First-principles data

At the PET-OMat-S+D3(BJ) (machine-learned potential) level, InSiTe2S [C2] (at 1 GPa) shows a lowest optical phonon at the zone centre (negative if imaginary) of 29.68 cm⁻¹.

At the rev-vdW-DF2 level, CaZr2Ir2 [I4/mmm] shows a lowest optical phonon at the zone centre (negative if imaginary) of 95.47 cm⁻¹.

According to PET-MAD-S 1.6+D3(BJ) (machine-learned potential), In2GaAl2Sb5 [Imm2] has a lowest optical phonon at the zone centre (negative if imaginary) of 35.39 cm⁻¹, a mean lattice thermal conductivity at 300 K of 11.65 W/(m K) and a mean lattice thermal conductivity at 300 K with a single isotope of each element of 11.72 W/(m K).

At the r2SCAN level, K2CuIrH6 [P-3m1] shows a lowest optical phonon at the zone centre (negative if imaginary) of -52.28 cm⁻¹.